| formula | case | theory | remark | result |
|---|---|---|---|---|
| third intermediate (INT3) in the aqueous H3PO4 cleavage of the Si-O bond of SiF3-OSi(OH)3, a cluster model of SiO2 | 6 further explicit waters, etchant at 1 mol/L, associative path; at this point: adduct | ωB97M-V/SMD//B3LYP-D4 | - | WBI of the Si–O bond to the leaving group 0.41; central Si atomic charge (IAO) 1.95 e; leaving-oxygen IAO charge -0.83 e |
| Si dangling bond back-bonded to three Si atoms near the SiO2/Si(001) interface | 0.7 Å into the Si from interface 2, total charge 0, reaction: Si-F + H2O → Si-OH + HF | HISS + transition-state theory with a kT/h prefactor | one path at one site in one model; not checked against measurements | decadic logarithm of the forward rate constant in 1/s, corrected for zero-point energy, at 125 °C -1.9; decadic logarithm of the forward rate constant in 1/s, corrected for zero-point energy, at 400 °C 4.4; base-10 logarithm of the reverse rate constant (s⁻¹) including zero-point energy at 125 °C 0.9; base-10 logarithm of the reverse rate constant (s⁻¹) including zero-point energy at 400 °C 6.0 |
| amorphous In-Ga-Zn oxide (In:Ga:Zn = 1:2:1) | Zn atom (bonded to 4 O; 3.85 Å from the defect) at an O vacancy holding one H (charge +1; as H on metal; the missing O was bonded to 2 In and 1 Ga; nearest metals Ga at 1.9 Å, In at 2.3 Å, In at 2.3 Å, Zn at 3.0 Å and In at 3.7 Å) | HSE06 on r²SCAN geometries | such values missed their lab check; a learned potential made the glass | nuclear quadrupole coupling constant C_Q of ⁶⁷Zn 18.7 MHz |
| F-terminated m-HfO2(-111) (18.3 F nm⁻²) | ligand transfer F* + Al(CH3)3 → CH3* + AlF(CH3)2, which hands CH3 to a top Hf atom (originally bonded to 5 F and 3 O; already with 2 CH3 in place of as many F), simulation cell with a 1.31 nm² cross-section parallel to the surface | r²SCAN+rVV10 | this method missed its lab check on barriers; a higher saddle may lie on the way; a surface atom is also pulled from its site; the barrier may be largely the molecule's release from another site; the saddle covers only part of the step; the starting surface has a lower form; the surface is metastable, as it has a lower form | activation barrier relative to the adsorbed state 0.75 eV; transition state energy with respect to the separated reactants -0.09 eV; reverse barrier from the adsorbed products 1.15 eV; Ea,overall (largest rise from any state to a later one, incl. desorption) 2.28 eV |
| amorphous Ga-Zn oxide (Ga:Zn = 1:1) | O atom (bonded to 1 Ga and 3 Zn; 3.52 Å from the defect) at an O vacancy holding two H (charge 0; as two H on metals; the missing O was bonded to 2 Ga and 1 Zn; nearest metals Ga at 1.7 Å, Ga at 2.9 Å, Ga at 3.1 Å, Zn at 3.6 Å and Ga at 3.7 Å) | r2SCAN | such values missed their lab check; a learned potential made the glass; includes a lasting rearrangement of the glass | ¹⁷O quadrupole coupling constant (C_Q) -3.49 MHz; ηQ 0.36 |
| bare rutile GeO2(110) | etch step CH3F(g) → CH3 (on 1 O) + F (on 1 Ge) (CH3F breaking its C-F bond), 1.07 nm² cell | transition-state theory on r²SCAN+rVV10 | not checked against measurements; sensitive to the slab's thickness | base-10 logarithm of the reaction rate in s⁻¹ per unoccupied site, starting from the gaseous reactant at 1 Torr and 250 °C -4.3; base-10 logarithm of the reaction rate in s⁻¹ per unoccupied site, starting from the gaseous reactant at 1 Torr and 600 °C -1.5; common logarithm of the rate coefficient in s⁻¹ for crossing the barrier from the adsorbed state at 25 °C -12.0; common logarithm of the rate coefficient in s⁻¹ for crossing the barrier from the adsorbed state at 250 °C -1.4; common logarithm of the rate coefficient in s⁻¹ for crossing the barrier from the adsorbed state at 600 °C 4.3 |
| gaseous MoO(CH3)3Cl | - | ωB97X-D3(BJ) | - | dipole moment μ 1.30 D |
| bond-breaking step Mo(CH2CHCHCH2)3* → Mo(CH2CHCHCH2)2(CH2CHCHCH)* + hydrogen adatom on molybdenum (110) with a preadsorbed CH2CHCHCH2 density of 1.7 nm⁻² | 1.75 nm² of surface per periodic cell | harmonic transition-state theory on RPBE//rev-vdW-DF2 | any barrier to entering the layer is left out; may be too fast, as any rise to the separated fragments isn't counted | log10 of the probability of reaction per impinging gas molecule at 300 °C, provided the layer does not block it -4.5 |
| gaseous Al(O2CH)2 | name: bis(formato)aluminium | G0W0@ωB97X-D3(BJ)//ωB97X-D3(BJ) | not checked against measurements | ionisation energy of occupied level 1, counted from the highest, degenerate levels grouped 7.9 eV; ionisation energy of occupied level 2, counted from the highest, degenerate levels grouped 12.4 eV; ionisation energy of occupied level 3, counted from the highest, degenerate levels grouped 12.6 eV; ionisation energy of occupied level 4, counted from the highest, degenerate levels grouped 13.1 eV; ionisation energy of occupied level 5, counted from the highest, degenerate levels grouped 14.6 eV; ionisation energy of occupied level 6, counted from the highest, degenerate levels grouped 14.9 eV |
| clean Ni(111) | reaction CoCp(CO)2 → Co(C5H5)(CO)* + CO* (dissociative adsorption), cell cross-section 0.83 nm² parallel to the surface | r²SCAN+rVV10 | not checked against measurements | precursor-state adsorption energy before reaction (negative = bound) -2.85 eV; ΔE_rxn from the separated reactants to the product -3.29 eV; reaction energy ΔE, separated reactants → product, at the most favorable site found -3.39 eV |
| aqueous [TiO(H3SiO4)2(OH)2]²⁻ | square pyramidal, singlet, ligand bound by 2 O, protonated at O ×6; ligand, in any protonation state: silicate | ωB97M-V/SMD//B3LYP-D4 with 12 explicit outer waters | - | total IAO charge on the outer water molecules -0.32 e |
| lanthanum-doped HfO2 in the polar Pca2_1 phase, La on 6.25% of cation sites with compensating V_O on 1.56% of O sites | (001) film with εxx = εyy = -2% in the film plane, one Hf30La2O63 SQS supercell, all polar units switched together via the tetragonal phase | PBEsol | not checked against measurements; the tetragonal structure is distorted | ΔEsw (switching barrier) 70.0 meV per formula unit; energy difference between the reversed and initial states at fixed dopant positions 46.6 meV per formula unit; half of the polarisation reversal 2P_s along the c-axis 52.8 μC/cm² |